Computed values

Task: estimate the LAK on r²SCAN geometries result for an In atom (bonded to 5 O; 3.82 Å from the defect) at an O vacancy holding one H (charge +1; as H on metal; the missing O was bonded to 1 In and 2 Zn; nearest metals Zn at 2.0 Å, In at 2.1 Å, Zn at 2.3 Å, Ga at 2.8 Å and Ga at 3.0 Å) in amorphous InGaZnO4 (remark: such values missed their lab check, which had only other elements; a learned potential made the glass).
Answer: ¹¹⁵In C_Q 216 MHz